With rev-vdW-DF2, we obtain for solid Ag(C10H10F7O2)(PEt3) (C10H10F7O2 has SMILES CC(C)(C)C(=O)C=C([O-])C(F)(F)C(F)(F)C(F)(F)F) (molecular crystal, space group Pbcn, 8 formula units per primitive cell) a mean Ag–O bond distance of 2.279 Å, a mean Ag–P bond distance of 2.318 Å, a closest intermolecular H···H contact of 2.07 Å, a nearest O–H distance between neighboring molecules of 2.42 Å, a nearest C–H distance between neighboring molecules of 2.85 Å and a closest intermolecular Ag···Ag contact of 3.51 Å.